First-principles data

- PbZrSi2O8 (space group P2/c): r2SCAN+rVV10 net spin moment 0.00 μ_B/atom
- KSi₆Th₂ (space group P3̄m1, no. 164): GGA-PBE net spin moment 0.00 μ_B/atom
- ordered Sn₀.₅Ge₀.₅O (space group P1̄, no. 2): vdW-DF3-opt2 net spin moment 0.00 μ_B/atom
- CaS₄Tm₂ (space group Imma, no. 74): r²SCAN (remark: 4f moments left out) net spin moment 0.00 μ_B/atom